{"compound": "BaRu₄Ge₄", "space_group": "I4/m", "system": "ruthenium-99 Mössbauer spectra", "method": "r2SCAN meta-GGA", "Ru Mössbauer shift δ (w.r.t. Ru metal) [mm/s]": -0.42, "Ru quadrupole interaction eQV_zz [mm/s]": 0.45, "Ru-site Vzz [×10²¹ V/m²]": 5.82, "EFG asymmetry (Ru)": 0.12}
{"compound": "InVMo₂O₈", "space_group": "P-3m1", "method": "r2SCAN+U", "electron effective mass for density of states calculations [m_0]": 15, "effective density of states in the conduction band at 300 K [cm^-3]": 1.4e+21, "energy offset of the next same-spin conduction band [eV]": 0.72, "mh [m_0]": 6.9, "mh* (DOS) [m_0]": 11, "NV (300 K) [cm^-3]": 9.8e+20}
{"compound": "Ta3BC2", "space_group": "I4/mmm", "method": "r2SCAN meta-GGA", "first-neighbor distance r(Ta–C) [angstrom]": 2.23, "first-neighbor distance r(Ta–B) [angstrom]": 2.25}
{"compound": "OsP3O9", "space_group": "P-1", "method": "r2SCAN meta-GGA", "number of electrons in occupied 5d states per Os atom": 6.1, "DOS-weighted average of E − E_VBM over occupied Os 5d states [eV]": -2.25, "number of electrons in occupied 3p states per P atom": 0.9, "DOS-weighted average of E − E_VBM over occupied P 3p states [eV]": -8.35, "number of electrons in occupied 2p states per O atom": 4.7, "DOS-weighted average of E − E_VBM over occupied O 2p states [eV]": -6.21}
{"compound": "ordered Mg₀.₁₂₅Zn₀.₈₇₅", "space_group": "Fm-3m", "method": "r2SCAN meta-GGA", "computed electronic band gap [eV]": 0.0}
{"compound": "MnPd₉Al₂", "space_group": "P4/mmm", "method": "r2SCAN meta-GGA", "remark": "metallic, and in good metals electrons carry most of the heat", "B/G ratio": 3.42, "longitudinal speed of sound [km/s]": 4.90, "transverse sound velocity [km/s]": 2.25, "vm [km/s]": 2.53, "Debye temperature [K]": 308, "minimum lattice contribution to the thermal conductivity [W m-1 K-1]": 0.87}
{"compound": "Ni₃VTe₂Se₂", "space_group": "Cmm2", "method": "r2SCAN meta-GGA", "Se-site Vzz [×10²¹ V/m²]": -10.9, "EFG asymmetry (Se)": 0.00}
{"compound": "Sr2LaF8", "space_group": "Immm", "method": "r2SCAN meta-GGA", "μ_0M_s [T]": 0.076}
{"compound": "Y₈Si₃PTe₄", "space_group": "R-3m", "method": "r2SCAN+rVV10", "interband ε2 at 0.5 eV": 0.57, "interband ε2 at 0.75 eV": 1.7, "interband ε2 at 1 eV": 3.9, "interband ε2 at 1.25 eV": 9.8, "interband ε2 at 1.5 eV": 12, "interband ε2 at 2 eV": 11}
{"compound": "Ce₂(CN₂)NCl", "space_group": "Cmmm", "method": "HSE06 hybrid DFT", "computed direct band gap [eV]": 2.16}
{"compound": "La2MgNi4Ga3", "space_group": "P-4m2", "method": "r2SCAN meta-GGA", "reflectivity for light of wavelength 450 nm [%]": 53, "reflectivity for light of wavelength 550 nm [%]": 58, "reflectivity for light of wavelength 633 nm [%]": 65, "reflectivity for light of wavelength 650 nm [%]": 65}
{"compound": "Sr₂PdCu₂", "space_group": "C2/m", "method": "r2SCAN meta-GGA", "worst-axis ρ0λ [×10⁻¹⁶ Ω m²]": 32.1}
{"compound": "Ca₃La₂N₄", "space_group": "C2/m", "method": "r2SCAN + SOC", "spin splitting of the valence band [meV]": 0.00, "k-linear spin-splitting coefficient of the valence band [eV Å]": 0.00, "magnitude of the conduction-band spin splitting [meV]": 0.00, "conduction band spin splitting parameter αc [eV Å]": 0.00}
{"compound": "BaZnBe2(BO3)2F2", "space_group": "P-3", "method": "r2SCAN meta-GGA", "non-SOC r2SCAN band gap [eV]": 5.95}
{"compound": "PuMoF₆", "space_group": "C2/m", "method": "r2SCAN+U", "electron effective mass m* [m_0]": 25.00}
{"compound": "ScZr₄Te₈", "space_group": "R-3m", "method": "r2SCAN+rVV10", "volume per atom [Å³ per atom]": 29}
{"compound": "Ni₂AuIn", "space_group": "Fm-3m", "method": "r2SCAN meta-GGA", "D_calc [g/cc]": 12.4}
{"compound": "CuAu-type CuInTe₂", "method": "r2SCAN+rVV10 shifted to the HSE06 gap", "computed excess of the optical onset over the energy gap [eV]": 0.03, "threshold energy for direct absorption of 10 per micrometer [eV]": 1.89, "α at 589 nm (direct transitions only) [per μm]": 15, "ideal solar cell efficiency for a 0.5 μm thick absorber with direct absorption only [%]": 27.3}
{"compound": "C8H10N2O3", "space_group": "Cc", "method": "r2SCAN+rVV10", "effective mass of conduction electrons along a direction inclined 7° to the reciprocal lattice vector a* [m_0]": 2.2, "electron mass parallel to the b-axis [m_0]": 5.9, "electron effective mass me* at 7° from c [m_0]": 17}
{"compound": "PbCdInBr₅", "space_group": "C2/c", "method": "r2SCAN+rVV10", "number of electrons in occupied 6s states per Pb atom": 2.0, "DOS-weighted average of E − E_VBM over occupied Pb 6s states [eV]": -6.59, "number of electrons in occupied 6p states per Pb atom": 1.4, "number of electrons in occupied 4d states per Cd atom": 10, "DOS-weighted average of E − E_VBM over occupied Cd 4d states [eV]": -7.80, "number of electrons in occupied 5s states per In atom": 2.0}
{"compound": "BiF₃", "space_group": "P6₃/mmc", "method": "r2SCAN meta-GGA", "heat of formation [eV atom⁻¹]": -2.6, "experiment": "BiF3 (phase not stated): formation enthalpy = -909.2 kJ/mol, or -2.356 eV/atom (298.15 K)"}
{"compound": "Cs₄Rb₂Zn₂O₅", "space_group": "Cm", "method": "r2SCAN meta-GGA", "formation energy relative to the convex hull [meV per atom]": 8, "crystal binding energy relative to isolated atoms [eV atom⁻¹]": 3.01, "D_calc [g/cc]": 4.79}
{"compound": "Sc₆MgRh₅", "space_group": "Immm", "method": "r2SCAN meta-GGA", "partial DOS of Sc 3d states at EF per eV and Sc atom": 0.41, "partial DOS of Rh 4d states at EF per eV and Rh atom": 0.22}
{"compound": "PdGaAl₄", "space_group": "I4₁/amd", "method": "r2SCAN meta-GGA", "magnitude of e²qQ/h at the Ga site [MHz]": 2.32, "highest Ga NQR frequency [MHz]": 1.16, "Al-site Vzz [×10²¹ V/m²]": -1.85, "EFG asymmetry (Al)": 0.79, "magnitude of e²qQ/h at the Al site [MHz]": 6.58, "highest Al NQR frequency [MHz]": 1.80}